Simulation summary

* MnPtF6 (space group R-3), at 600 K: r2SCAN+U force from third-order IFCs as % of that from second-order IFCs at classical thermal displacements 26, percent of heat-carrying phonon scattering due to four-phonon processes 20, percentage of κ_lat carried by phonon coherences 14
* hexagonal La2O2S, at 600 K: DFT-r2SCAN force from third-order IFCs as % of that from second-order IFCs at classical thermal displacements 20, percent of heat-carrying phonon scattering due to four-phonon processes 8, percentage of κ_lat carried by phonon coherences 4
* Mg2Sn3O8 (space group P63mc), at 300 K: DFT-r2SCAN force from third-order IFCs as % of that from second-order IFCs at classical thermal displacements 15, percent of heat-carrying phonon scattering due to four-phonon processes 3, percentage of κ_lat carried by phonon coherences 3
* ZrTe5 (space group Cmcm), at 600 K: r2SCAN+rVV10 force from third-order IFCs as % of that from second-order IFCs at classical thermal displacements 27, percent of heat-carrying phonon scattering due to four-phonon processes 20, percentage of κ_lat carried by phonon coherences 9